[rev-vdW-DF2] Bi2GaHf4Zr2 (space group Amm2, #38): density of states within about 0.4 eV of the Fermi level = 0.413 states/eV per atom
[PBEsol] Ag3Ba3Mg (space group P-1, #2), neutral Ba vacancy (7-fold site), 28-atom host supercell: density of states within about 0.4 eV of the Fermi level = 0.683 states/eV per atom